CeLa$_2$Na$_3$S$_6$ (#12)
functional: r2SCAN+rVV10
electron density of states mass: 1.2 m_e
effective density of conduction states at 300 K: 3.5e+19 per cm³
distance to the next conduction band of its spin: 0.09 eV
distance to the conduction bottom of the other spin: 0.06 eV
hole density of states mass: 20 m_e
effective density of valence states at 300 K: 2.2e+21 per cm³

TiCrAgS$_4$ (#10)
functional: r2SCAN
electron density of states mass: 1.8 m_e
effective density of conduction states at 300 K: 6.2e+19 per cm³
distance to the next conduction band of its spin: 0.00 eV
hole mass: 0.66 m_e
hole density of states mass: 1.2 m_e
effective density of valence states at 300 K: 3.1e+19 per cm³

iron(III) metaphosphate (#19)
functional: r2SCAN+U
electron density of states mass: 32 m_e
effective density of conduction states at 300 K: 4.6e+21 per cm³
distance to the next conduction band of its spin: 0.00 eV
hole mass: 17 m_e
hole density of states mass: 13 m_e
effective density of valence states at 300 K: 1.1e+21 per cm³

KCrO$_6$I (#14)
functional: r2SCAN+rVV10
electron density of states mass: 6.9 m_e
effective density of conduction states at 300 K: 4.5e+20 per cm³
distance to the next conduction band: 0.00 eV
hole mass: 16 m_e
hole density of states mass: 13 m_e
effective density of valence states at 300 K: 1.1e+21 per cm³